DFT results

| Crystal | System | Method | Remark | Core-level Cd 3d binding-energy shift (relative to the perfect crystal) [eV] | Initial-state part of the Cd 3d shift (relative to the perfect crystal) [eV] | Final-state (screening) part of the Cd 3d shift (relative to the perfect crystal) [eV] |
|---|---|---|---|---|---|---|
| CdTe | In_Cd, charge +1, atom: Cd with 4 Te at 2.83 to 2.89 Å, 4.7 Å from the defect | r2SCAN ΔSCF | such values missed their lab check, which had only other elements | 0.29 | 0.30 | -0.01 |